Simulation summary

Q: What does Stillinger-Weber (force field) give for an isolated sheet of WMoSeS$_2$Te (uniaxial Δa/a$_0$ = +0.8%, with a the shortest lattice vector)?
A: The energy relative to the unstrained structure is 0.578 meV atom⁻¹ and the 2D uniaxial stress σ (positive in tension) is 0.740 N/m.

Q: What does MACE-MPA-0 (machine-learned potential) give for CoNi$_3$Si$_8$ (C2/m, #12) (+3.6% shear, axes [010] and [100])?
A: The energy relative to the unstrained structure is 2.552 meV atom⁻¹ and the shear stress is 1.706 GPa.